| formula | space group | case | method | result |
|---|---|---|---|---|
| TeSe3O | P1 | +2% biaxial strain in the (010) plane, other dimensions held | hybrid DFT (HSE06) | mean NN distance 2.159 Å |
| Al<sub>7</sub>N<sub>3</sub>Sb<sub>4</sub> | R3, No. 146 | on the lattice of Ga7N3Sb4 | DFT (r2SCAN) | mean NN distance 2.214 Å; d<sub>avg</sub> (Al site to first-shell neighbours) 2.165 Å |
| Ag<sub>2</sub>Au<sub>2</sub>O<sub>4</sub>PbSn | C2, No. 5 | +1% biaxial strain in the (001) plane, other dimensions held | DFT (r2SCAN) | mean NN distance 2.102 Å; shortest bond length from O to its first coordination sphere 2.047 Å; maximum first-shell bond length around oxygen 2.340 Å |
| B<sub>2</sub>CoMn<sub>3</sub> | Fmm2, No. 42 | on the lattice of PdMn3B2 | DFT (r2SCAN) | mean NN distance 2.270 Å; mean distance between the cobalt site and the 15 closest atoms 2.654 Å |
| bixbyite In2O3 | Ia-3 | +2.4% biaxial strain in the (001) plane, other dimensions held | DFT (r2SCAN) | mean NN distance 2.176 Å; shortest bond length from In to its first coordination sphere 2.170 Å; maximum first-shell bond length around indium 2.258 Å |
| K2TlAsBr6 | R3, no. 146 | cell parameters taken from K2TlAsCl6 | DFT (r2SCAN) | mean NN distance 2.747 Å; d<sub>avg</sub> (Br site to first-shell neighbours) 2.611 Å |
| HfVW<sub>2</sub> | Cmmm, No. 65 | on the lattice of NbVW2 | DFT (r2SCAN) | mean NN distance 2.615 Å; mean distance between the hafnium site and the 14 closest atoms 2.989 Å |
| Pd<sub>2</sub>Zr | I4/mmm, No. 139 | on the lattice of TiPd2 | DFT (r2SCAN) | mean NN distance 2.699 Å; mean distance between the zirconium site and the 14 closest atoms 2.886 Å |
| Al<sub>2</sub>SiTi | Cmcm, No. 63 | on the lattice of ZrAl2Si | DFT (r2SCAN) | mean NN distance 2.613 Å; mean distance between the titanium site and the 13 closest atoms 2.987 Å |
| GaPt<sub>7</sub> | Fm-3m, No. 225 | on the lattice of Rh7Ga | DFT (r2SCAN) | mean NN distance 2.686 Å; mean distance between the platinum site and the 12 closest atoms 2.686 Å |
| Bi<sub>2</sub>HfRu<sub>2</sub>Zr | P-4m2, No. 115 | on the lattice of HfZrRu2Sb2 | DFT (r2SCAN) | mean NN distance 2.725 Å; mean distance between the bismuth site and the 4 closest atoms 2.728 Å |
| Cu2TiP2 | P-3m1 | on the lattice of Cu2HfP2 | DFT (r2SCAN) | mean NN distance 2.378 Å; mean distance between the titanium site and the 6 closest atoms 2.623 Å |